formula	case	method	remark	result
amorphous SiO2 with 4.1 OH per nm²	tetrakis(dimethylamido)titanium adsorbed on a full inhibitor layer of acetic acid (bound by AcOH + OH* → C2H3O2* + H2O; 3.4 per nm²), less one molecule per cell,, 1.45 nm² cell	transition-state theory on rev-vdW-DF2//r²SCAN+rVV10	not checked against measurements; one patch of a glass that a learned potential made; the slab has a lower form; with estimated vibrations	log10 of the molecular desorption rate constant in s⁻¹ at 150 °C 11.8
β-Si3N4(0001) surface terminated with 6.0 OH nm⁻² and 6.0 NH nm⁻²	MoCl5 adsorbed on a full inhibitor layer of (dimethylamino)trimethylsilane (bound by SiMe3(NMe2) + H* → SiC3H9* + C2H7N; 2.0 per nm²), 1.50 nm² surface unit cell	transition-state theory on HSE06-D3(BJ)//r²SCAN+rVV10	not checked against measurements; the slab has a lower form; with estimated vibrations	log10 of the molecular desorption rate constant in s⁻¹ at 250 °C 12.3
amorphous HfO2 with 6.7 OH per nm²	H2 adsorbed on a full inhibitor layer of trimethoxy(propyl)silane (bound by Si(nPr)(OMe)3 + H* → SiC5H13O2* + CH4O; 2.5 per nm²), 1.19 nm² cell	transition-state theory on rev-vdW-DF2//r²SCAN+rVV10	r2SCAN+rVV10 missed its lab check on layers' densities and losses; one patch of a glass that a learned potential made; the reference surface relaxed to a lower form	log10 of the molecular desorption rate constant in s⁻¹ at 150 °C 12.1; log10 of the molecular desorption rate constant in s⁻¹ at 250 °C 12.0; log10 of the molecular desorption rate constant in s⁻¹ at 350 °C 11.9; log10 of the molecular desorption rate constant in s⁻¹ at 450 °C 11.8